We ran r²SCAN on K3Bi2O2F5 (P4/nmm) and found that its formation enthalpy is -2.43 eV atom⁻¹.